[HSE06+D3(BJ)] C5P4 (R3c), P = 1 GPa: calculated direct band gap = 3.167 eV
[r²SCAN+D3(BJ)-ATM+SOC] Al2TaTi3C2 (P3m1): atomic volume = 13.8 Å3/atom
[MACE-MPA-0 (machine-learned potential)] Bi2Te2O7 (C2/m) (remark: without LO-TO splitting): highest Γ-point phonon frequency = 657 cm⁻¹
[HSE06] In2Ru2LaC (P4/mmm) (remark: without LO-TO splitting): highest Γ-point phonon frequency = 376 cm⁻¹
[r2SCAN] Zr4In2BC (P-3m1): bulk resistivity at room temperature = 29.6 μΩ-cm
[PBEsol] CaFe2Si2 (I4/mmm), -1% uniaxial strain along [100]: atomic volume = 14.8 Å3/atom
[r2SCAN] SrCs2Cl4 (I4/mmm): calculated density = 2.971 g/cm³, mean nearest-neighbour (NN) spacing = 2.993 Å, unit cell dimension a = 5.629 Å, cell parameter along the c axis = 17.47 Å, mean bond length between the Sr site and its 6 nearest neighbours = 2.829 Å
[PBEsol] Al3Ni2Ru (P4/mmm): ρλ figure of merit for basal-plane transport = 8.792 10⁻¹⁶ Ω m², ρλ product along [001] = 25.59 10⁻¹⁶ Ω m², VRH Poisson's ratio = 0.270, longitudinal sound velocity vl (polycrystalline) = 6.876 km/s, transverse acoustic velocity vT in polycrystalline form = 3.860 km/s, elastic-constant Debye temperature TD = 554.4 K
[HSE06] Cu3Hg2Zn (P-3m1): bulk modulus B = 101 GPa
[r2SCAN] W2RuPt (Pmmm): atomic volume = 15.0 Å3/atom
[SevenNet-l3i5 (machine-learned potential)] Cs3CuF6 (P-1), at 6 GPa (remark: doubtful): wavenumber of the lowest-lying optical phonon at the Brillouin zone centre (negative if imaginary) = 65.53 cm⁻¹
[r²SCAN+D4] ordered In0.5Al0.5P0.25Sb0.75 (Pmm2): atomic volume = 29.3 Å3/atom
[WC] GaLiTe2 (I4/mcm): electronic DOS in a window of about ±0.2 eV centered on the Fermi energy = 0.060 states/eV per atom
[PBEsol] ordered Cd0.25Zn0.75Te0.25S0.25Se0.5 (Amm2): atomic volume = 24.3 Å3/atom
[LDA] Ag2BaF8 (I422) (remark: doubtful: it includes the strain energy of another functional's geometry): formation energy = -1.99 eV per atom
[SevenNet-l3i5 (machine-learned potential)] Rh3NbTi2 (P4/mmm) (remark: without LO-TO splitting): highest Γ-point phonon frequency = 247 cm⁻¹